At the PET-OMat-S (machine-learned potential) level, ScNbRu2Si2 (space group Pmn21) shows a θ<sub>D</sub> from elastic constants of 438.4 K.

According to PBEsol, Cu<sub>2</sub>GaBSe<sub>4</sub> (space group No. 82) has a θ<sub>D</sub> from elastic constants of 321.2 K.